r2SCAN predicts that hafnium germanate (space group #65) (ε_biax = +3% in the (001) plane) has a ΔE vs. the undeformed cell of 23.37 meV/atom and an average in-plane stress (tensile positive) of 11.26 GPa.
PET-MAD-S 1.6 (machine-learned potential) gives CaZrHf2O7 (space group C2) (-1% biaxial strain in the (001) plane) a ΔE vs. the undeformed cell of 1.720 meV/atom and an average in-plane stress (tensile positive) of -1.852 GPa.
LDA gives Ga2S2Te (space group #9) (-3% strain applied along the [100] axis) a ΔE vs. the undeformed cell of 4.669 meV/atom and a uniaxial stress (tension positive) of -2.068 GPa.
MACE-MPA-0 (machine-learned potential) gives RuPt (space group #123) (+3.6% shear deformation between [100] and [001]) a ΔE vs. the undeformed cell of 11.87 meV/atom and a shear stress σ_s of 7.186 GPa.
r2SCAN gives ordered In0.25Ga0.75P0.5Sb0.5 (space group #160) (+3% shear deformation between [11-20] and [1-100]) a ΔE vs. the undeformed cell of 2.449 meV/atom and a shear stress σ_s of 1.036 GPa.
PBEsol predicts that hexagonal magnesium boron nitride (ε_biax = +0.8% in the (10-10) plane) has a ΔE vs. the undeformed cell of 0.887 meV/atom and an average in-plane stress (tensile positive) of 1.429 GPa.
MACE-MPA-0+D3(BJ) (machine-learned potential) predicts that KNa4CuO2Se (space group #123) (+1.5% strain applied along the [001] axis) has a ΔE vs. the undeformed cell of 0.944 meV/atom and a uniaxial stress (tension positive) of 0.943 GPa.
PBEsol+D3(BJ) gives CuAu-ordered Ga0.5Al0.5N (+2.25% shear deformation between [100] and [001]) a ΔE vs. the undeformed cell of 2.780 meV/atom and a shear stress σ_s of 3.657 GPa.
N12 gives YScN2 (space group #59) (ε_biax = +1.5% in the (001) plane) a ΔE vs. the undeformed cell of 6.984 meV/atom and an average in-plane stress (tensile positive) of 5.949 GPa.
r2SCAN+D3(BJ) gives TiPt2S3Se3 (space group #8) (ε_biax = -2.25% in the (001) plane) a ΔE vs. the undeformed cell of 11.38 meV/atom and an average in-plane stress (tensile positive) of -4.046 GPa.
PET-OMat-S (machine-learned potential) predicts that NbCo2Zn (space group Fm-3m) (-1.2% biaxial strain in the (001) plane) has a ΔE vs. the undeformed cell of 1.482 meV/atom and an average in-plane stress (tensile positive) of -1.239 GPa.
r2SCAN gives NbCoSi (space group #216) (+4.5% strain applied along the [111] axis) a ΔE vs. the undeformed cell of 24.51 meV/atom and a uniaxial stress (tension positive) of 11.84 GPa.
r2SCAN+D3(BJ) gives lithium fluorosulfonate (space group #12) (ε_biax = -1.5% in the (001) plane) a ΔE vs. the undeformed cell of 1.054 meV/atom and an average in-plane stress (tensile positive) of -0.923 GPa.
PET-OMAD-S (machine-learned potential) predicts that BeAg2GeTe3Se (space group #1) (ε_biax = +1.5% in the (001) plane) has a ΔE vs. the undeformed cell of 1.875 meV/atom and an average in-plane stress (tensile positive) of 0.752 GPa.
r2SCAN predicts that gahnite (zinc aluminate) (-0.75% strain applied along the [111] axis) has a ΔE vs. the undeformed cell of 0.602 meV/atom and a uniaxial stress (tension positive) of -2.723 GPa.
vdW-DF2 gives In4BiSb3 (space group #215) (uniaxially strained by +2.4% along [001], zero transverse strain) a ΔE vs. the undeformed cell of 2.593 meV/atom and a uniaxial stress (tension positive) of 0.881 GPa.
PET-MAD-S 1.6 (machine-learned potential) gives TaWGeSi3 (space group P4mm) (+1.6% biaxial strain in the (100) plane, other dimensions held) a ΔE vs. the undeformed cell of 10.12 meV/atom and an average in-plane stress (tensile positive) of 6.849 GPa.
LDA gives 2-manganese tetraphosphide (space group #2) (ε_biax = -1% in the (010) plane) a ΔE vs. the undeformed cell of 3.861 meV/atom and an average in-plane stress (tensile positive) of -4.534 GPa.
PET-MAD-S 1.6 (machine-learned potential) gives ordered Ga0.5Al0.5P0.5Sb0.5 (space group #25) (+3% biaxial (010) strain at constant perpendicular cell length) a ΔE vs. the undeformed cell of 19.06 meV/atom and an average in-plane stress (tensile positive) of 3.916 GPa.
PBEsol gives copper zinc silicon sulfide (space group #7) (ε_biax = +2.4% in the (100) plane) a ΔE vs. the undeformed cell of 8.409 meV/atom and an average in-plane stress (tensile positive) of 3.135 GPa.
LDA gives K3HCl2 (space group #164) (-1.5% strain applied along the [11-20] axis) a ΔE vs. the undeformed cell of 0.375 meV/atom and a uniaxial stress (tension positive) of -0.313 GPa.
r2SCAN predicts that ordered Hg0.5Mg0.5Se0.75Te0.25 (space group #115) (ε_biax = +1.6% in the (100) plane) has a ΔE vs. the undeformed cell of 3.351 meV/atom and an average in-plane stress (tensile positive) of 1.150 GPa.
r2SCAN predicts that M-type lutetium tantalate (space group #15) (uniaxially strained by -1.5% along [001], zero transverse strain) has a ΔE vs. the undeformed cell of 3.107 meV/atom and a uniaxial stress (tension positive) of -5.697 GPa.
PBEsol gives cadmium cyanamide (space group #122) (ε_biax = -1.5% in the (100) plane) a ΔE vs. the undeformed cell of 1.437 meV/atom and an average in-plane stress (tensile positive) of -0.906 GPa.
PET-OMat-S (machine-learned potential) predicts that CoAlGe (space group #129) (ε_biax = -1% in the (110) plane) has a ΔE vs. the undeformed cell of 2.199 meV/atom and an average in-plane stress (tensile positive) of -2.539 GPa.
PBEsol predicts that RbLi2SbBr6 (space group #148) (ε_biax = -0.8% in the (0001) plane) has a ΔE vs. the undeformed cell of 0.454 meV/atom and an average in-plane stress (tensile positive) of -0.276 GPa.
r2SCAN+D3(BJ) gives Na2Pd3O4 (space group #71) (-2% strain applied along the [001] axis) a ΔE vs. the undeformed cell of 1.914 meV/atom and a uniaxial stress (tension positive) of -2.604 GPa.
r2SCAN gives BiSbO3 (space group #33) (-3% strain applied along the [100] axis) a ΔE vs. the undeformed cell of 3.459 meV/atom and a uniaxial stress (tension positive) of -1.989 GPa.
r2SCAN predicts that InGaBP3 (space group #186) (ε_biax = -3% in the (0001) plane) has a ΔE vs. the undeformed cell of 21.12 meV/atom and an average in-plane stress (tensile positive) of -6.244 GPa.
SevenNet-0 (machine-learned potential) gives TiNbO4 (space group #119) (uniaxially strained by +2% along [001], zero transverse strain) a ΔE vs. the undeformed cell of 2.170 meV/atom and a uniaxial stress (tension positive) of 2.772 GPa.
PET-MAD-S 1.6 (machine-learned potential) predicts that CsKPdCl4 (space group #47) (ε_biax = +1.5% in the (001) plane) has a ΔE vs. the undeformed cell of 1.253 meV/atom and an average in-plane stress (tensile positive) of 0.392 GPa.
PET-OMAD-S (machine-learned potential) predicts that AuSn2Sb (space group #166) (ε_biax = +1% in the (0001) plane) has a ΔE vs. the undeformed cell of 0.892 meV/atom and an average in-plane stress (tensile positive) of 0.554 GPa.